1. the gas-phase dissociative ionization e⁻ + ZnMe(SMe) → ZnMe + SMe⁺ + 2 e⁻: CCSD(T)//ωB97X-D3(BJ) (remark: not checked against measurements) thermochemical onset at 0 K 12.70 eV
2. dissociative attachment process e + Ti(SiH$_{3}$)Cl$_{3}$ → Cl + Ti(SiH$_{3}$)Cl$_{2}$⁻ in the gas phase: CCSD(T)//ωB97X-D3(BJ) (remark: not checked against measurements; some of this molecule's thresholds have a large triples correction) thermochemical onset at 0 K 2.27 eV
3. gas-phase dissociative electron attachment e⁻ + Hf(NMe2)3(OH) → Hf(NMe2)3 + OH⁻: ωB97M-V//ωB97X-D3(BJ) (remark: not checked against measurements) thermochemical onset at 0 K 4.14 eV
4. the gas-phase dissociative ionization e⁻ + OsOF2 → OsOF⁺ + F + 2 e⁻: B2GP-PLYP-D3(BJ)//ωB97X-D3(BJ) (remark: not checked against measurements; a ground state's spin is unsure) thermochemical onset at 0 K 14.27 eV
5. gas-phase ion-pair formation e⁻ + Se(NH2)(NEtMe) → Se(NH2)⁻ + NEtMe⁺ (rearranged) + e⁻: ωB97M-V//ωB97X-D3(BJ) (remark: not checked against measurements) thermochemical onset at 0 K 5.77 eV
6. gas-phase electron-impact dissociative ionization Lu(OH)$_{2}$ + e⁻ → OH⁺ + Lu(OH) + 2e⁻: CCSD(T)//ωB97X-D3(BJ) (remark: not checked against measurements) thermochemical onset at 0 K 17.35 eV
7. dissociative electron attachment to gas-phase HfH$_{3}$(SH) yielding H⁻ and HfH$_{2}$(SH): B2GP-PLYP-D3(BJ)//ωB97X-D3(BJ) (remark: not checked against measurements) thermochemical onset at 0 K 2.78 eV
8. gas-phase dissociative ionization e⁻ + MoCpMe(CO) → MoCpMe + CO⁺ + 2 e⁻: B2GP-PLYP-D3(BJ)//ωB97X-D3(BJ) (remark: not checked against measurements; a ground state's spin is unsure) thermochemical onset at 0 K 15.69 eV
9. gas-phase dissociative ionization e⁻ + Ta(NEt)Br3 → TaBr3 + NEt⁺ (rearranged) + 2 e⁻: PBE0-D3(BJ)//ωB97X-D3(BJ) (remark: not checked against measurements; a ground state's spin is unsure) thermochemical onset at 0 K 13.04 eV
10. the gas-phase dissociative electron attachment e⁻ + TiFCl3 → TiFCl2⁻ + Cl: r2SCAN-D4//ωB97X-D3(BJ) (remark: not checked against measurements) thermochemical onset at 0 K 2.64 eV
11. the gas-phase dissociative electron attachment e⁻ + MnI(CO) → Mn(CO)⁻ + I: CCSD(T)//ωB97X-D3(BJ) (remark: not checked against measurements; spin-contaminated) thermochemical onset at 0 K 2.41 eV
12. gas-phase dissociative ionization e⁻ + Ti(allyl)Cl3 → Ti(allyl)Cl2⁺ + Cl + 2 e⁻: PBE0-D3(BJ)//ωB97X-D3(BJ) (remark: not checked against measurements) thermochemical onset at 0 K 11.08 eV
13. gas-phase dissociative electron attachment e⁻ + GeMe2(NMe2) → GeMe2⁻ + NMe2: ωB97M-V//ωB97X-D3(BJ) (remark: not checked against measurements) thermochemical onset at 0 K 1.48 eV
14. gas-phase DI process e⁻ + Mo(CO)₃(NH₃) → 2e⁻ + Mo(CO)₃⁺ + NH₃: B2GP-PLYP-D3(BJ)//ωB97X-D3(BJ) (remark: not checked against measurements) thermochemical onset at 0 K 9.63 eV
15. gas-phase dissociative electron attachment e⁻ + RuCp(allyl)(CO) → Ru(allyl)(CO)⁻ + Cp: PBE0-D3(BJ)//ωB97X-D3(BJ) (remark: not checked against measurements; a ground state's spin is unsure) thermochemical onset at 0 K 3.26 eV
16. gas-phase dissociative electron attachment e⁻ + Pt(CO)2(CNMe) → Pt(CO)2 + CNMe⁻ (as loosely held pieces), CNMe: methyl isocyanide: r2SCAN-D4//ωB97X-D3(BJ) (remark: not checked against measurements) thermochemical onset at 0 K 1.51 eV